{"formula": "rhombohedral Sc3InS6", "sg": "R3, #146", "xc": "MACE-MPA-0 (machine-learned potential)", "lowest ω_opt(Γ) (< 0 if imaginary) [cm-1]": 81.87}
{"formula": "rhombohedral Na2LiRhCl6", "sg": "R3, #146", "case": "+1.6% axial strain along [0001] at fixed cross-section", "xc": "DFT (r2SCAN)", "lowest ω_opt(Γ) (< 0 if imaginary) [cm-1]": 67.14, "⟨ε∞⟩": 2.911, "isotropically averaged refractive index n(λ → ∞)": 1.706, "optical anisotropy Δn (ne − no)": -0.123}
{"formula": "La3Ga2", "sg": "I4/mmm", "case": "+3% biaxial strain in the (001) plane", "xc": "DFT (r2SCAN)", "lowest ω_opt(Γ) (< 0 if imaginary) [cm-1]": 32.88}
{"formula": "MgAg2TiS4", "sg": "I-4", "xc": "DFT (PBEsol)", "lowest ω_opt(Γ) (< 0 if imaginary) [cm-1]": 31.21, "⟨ε∞⟩": 7.891, "isotropically averaged refractive index n(λ → ∞)": 2.809}
{"formula": "rhombohedral Ca3Sb2S4Te2", "sg": "R-3m, #166", "case": "-0.75% isotropic strain within the (0001) plane", "xc": "r2SCAN+D3(BJ)", "lowest ω_opt(Γ) (< 0 if imaginary) [cm-1]": 25.32}
{"formula": "tetragonal ordered Hf0.5Ti0.5Au", "sg": "P4mm, #99", "xc": "PET-MAD-S 1.6 (machine-learned potential)", "lowest ω_opt(Γ) (< 0 if imaginary) [cm-1]": 97.07}
{"formula": "MgB2SiN4", "sg": "I-42m", "xc": "DFT (PBEsol)", "lowest ω_opt(Γ) (< 0 if imaginary) [cm-1]": 378.3, "⟨ε∞⟩": 4.944, "isotropically averaged refractive index n(λ → ∞)": 2.224, "optical anisotropy Δn (ne − no)": 0.030}
{"formula": "orthorhombic LiAgCu", "sg": "Imm2, #44", "xc": "hybrid DFT (HSE06)", "lowest ω_opt(Γ) (< 0 if imaginary) [cm-1]": 98.52}
{"formula": "hexagonal WSSe", "sg": "P-6m2, #187", "xc": "SevenNet-0+D3(BJ) (machine-learned potential)", "lowest ω_opt(Γ) (< 0 if imaginary) [cm-1]": 16.40}
{"formula": "Sc4S3O3", "sg": "C2", "case": "on the lattice of Ti4S3O3", "xc": "DFT (r2SCAN)", "lowest ω_opt(Γ) (< 0 if imaginary) [cm-1]": -40.95}
{"formula": "tetragonal Pt2Pd3", "sg": "I4/mmm, #139", "case": "+0.5% isotropic strain within the (110) plane", "xc": "hybrid DFT (HSE06)", "lowest ω_opt(Γ) (< 0 if imaginary) [cm-1]": 60.78}
{"formula": "tetragonal ZrTiPt", "sg": "P4/nmm, #129", "xc": "hybrid DFT (HSE06)", "lowest ω_opt(Γ) (< 0 if imaginary) [cm-1]": 78.21}
{"formula": "YAuIn", "sg": "P-62m", "case": "on the lattice of YPdIn", "xc": "PET-MAD-S 1.6 (machine-learned potential)", "lowest ω_opt(Γ) (< 0 if imaginary) [cm-1]": 67.90}
{"formula": "chalcopyrite copper gallium diselenide", "sg": "I-42d, #122", "xc": "DFT (r2SCAN)", "lowest ω_opt(Γ) (< 0 if imaginary) [cm-1]": 65.48, "direction-averaged lattice contribution to the thermal conductivity at room temperature [W m-1 K-1]": 8.619, "κL perpendicular to c at room temperature [W m-1 K-1]": 8.252, "mean κ_lat of the monoisotopic crystal at room temperature [W m-1 K-1]": 8.694}
{"formula": "monoclinic niobium diphosphide", "sg": "C2/m, #12", "case": "+1% isotropic strain within the (001) plane", "xc": "DFT (PBEsol)", "lowest ω_opt(Γ) (< 0 if imaginary) [cm-1]": 160.2}
{"formula": "hexagonal IrAl6Si2", "sg": "P-62m, #189", "xc": "DFT (PBEsol)", "lowest ω_opt(Γ) (< 0 if imaginary) [cm-1]": 116.4, "ρph(300 K) in the ab plane [uOhm cm]": 18.26, "c-axis electron-phonon resistivity at room temperature [uOhm cm]": 8.228, "λ": 0.313, "300 K electron mean free path [nm]": 14.18}